DFT results

| Formula | Case | Theory | Remark | Energy to desorb the etch product [eV] |
|---|---|---|---|---|
| chlorinated (-111)-oriented slab of monoclinic HfO2 with 9.2 × 10¹⁴ chlorine atoms per cm² | reaction Hf(N2H4)2* + 4 Cl* → Hf vacancy + HfCl4(N2H4)2(g) at a top Hf atom (originally bonded to 4 O and 3 Cl), 1.31 nm² surface cell | r2SCAN+rVV10 | not checked against measurements; includes the strain of a crowded layer; may include a rearrangement of the surface | 2.30 |
| AlF3 (amorphous) | reaction Al(NMe2)* + 2 F* → Al vacancy + AlF2(NMe2)(g) at a top Al atom (originally bonded to 5 F), 1.39 nm² surface cell | rev-vdW-DF2//r2SCAN+rVV10 | not checked against measurements; one site of one small amorphous model | 3.61 |
| InF3 surface with (01-12) orientation | reaction InCl3* → In vacancy + InCl3(g) at a top In atom (originally bonded to 6 F), 1.17 nm² surface cell | HSE06-D3(BJ)//r2SCAN+rVV10 | not checked against measurements; a state may be metastable | 3.33 |
| clean (10-10) facet of wurtzite-structure ZnO | reaction ZnCl2(N2H4)2* + 2 H* (on O) → Zn vacancy holding 2 H + ZnCl2(N2H4)2(g) at a top Zn atom (originally bonded to 3 O), 1.34 nm² surface cell | r2SCAN+rVV10 | not checked against measurements; a state may be metastable; the last uptake includes an O atom's return to its site | 3.65 |
| bare β-Ga2O3(010) | reaction GaCl3(PMe3)2* + 3 H* (on O) → Ga vacancy holding 3 H + GaCl3(PMe3)2(g) at a top Ga atom (originally bonded to 3 O), 1.37 nm² cell | HSE06-D3(BJ)//r2SCAN+rVV10 | not checked against measurements; a state may be metastable; the surface is metastable, as it has a lower form | 3.29 |
| ZrF4 (amorphous) | reaction Zr(CH3)2* + 2 F* → Zr vacancy + ZrF2(CH3)2(g) at a top Zr atom (originally bonded to 6 F), 1.39 nm² surface cell | r2SCAN+rVV10 | not checked against measurements; one site of one small amorphous model | 2.85 |
| ZnF2 surface with (110) orientation | reaction Zn(CH3)2* → Zn vacancy + Zn(CH3)2(g) at a top Zn atom (originally bonded to 5 F), 1.65 nm² surface cell | HSE06-D3(BJ)//r2SCAN+rVV10 | not checked against measurements; a state may be metastable | 0.54 |
| HfF4(100) with one added HfF4 unit | reaction Hf(acac)2* + 2 F* → HfF2(acac)2(g) at the added Hf atom (originally bonded to 6 F), 1.52 nm² cell | r2SCAN+rVV10 | not checked against measurements | 3.13 |
| NiCl2(10-14) slab with one more NiCl2 unit | reaction Ni(hfac)* + Cl* → NiCl(hfac)(g) at the added Ni atom (originally bonded to 4 Cl), 1.44 nm² surface cell | RPBE//r2SCAN+rVV10 | not checked against measurements | -0.14 |
| LaF3 surface with (0001) orientation | reaction La(Me2amd)2* + F* → La vacancy + LaF(Me2amd)2(g) (Me2amd = N,N'-dimethylacetamidinate) at a top La atom (originally bonded to 9 F), 1.33 nm² surface cell | HSE06-D3(BJ)//r2SCAN+rVV10 | not checked against measurements; a state may be metastable | 5.33 |
| CuCl2(001) | reaction Cu(acac)2* → Cu vacancy + Cu(acac)2(g) at a top Cu atom (originally bonded to 4 Cl), 1.67 nm² cell | HSE06-D3(BJ)//r2SCAN+rVV10 | not checked against measurements; a lower magnetic state may exist; a state is an ion pair, not a neutral adsorbed molecule; a state may be metastable; an electron also moves, which the equation doesn't show; its electronic state is in doubt | 0.69 |
| clean bixbyite In2O3(111) | reaction In(hfac)3* + 3 H* (on O) → In vacancy holding 3 H + In(hfac)3(g) at a top In atom (originally bonded to 5 O), 1.78 nm² surface cell | rev-vdW-DF2//r2SCAN+rVV10 | not checked against measurements; a state may be metastable; crowded by its periodic images | 2.81 |